Calculated properties

[r2SCAN] orthorhombic Cu₃Pt₂Mn in Fddd, No. 70: Mn-projected spin moment magnitude from a calculation with spin-orbit coupling = 3.87 μ_B